Calculated properties

| crystal | space group | theory | strongest infrared line [cm⁻¹] | strength of the strongest infrared line [km/mol per formula unit] | strength per volume of all the infrared lines [km/mol per Å³] | share of the strongest infrared line in the strength of all [%] | highest vibration at Γ, without the longitudinal shift [cm⁻¹] |
|---|---|---|---|---|---|---|---|
| F6Li2Ni | P-31m | r2SCAN+U | 609 | 730 | 33.11 | 26 | 620 |